Calculated properties

With PBEsol at r2SCAN's lattice, we obtain for Ge on Si's site next to interstitial F in diamond cubic Si [Fd-3m] (charge -1, C3v symmetry, atom: the defect's F, with 1 Si as neighbours) (remark: may depend on the cell's size and k-points) an ωE (stiffest axis, all other atoms clamped) of 254 cm^-1.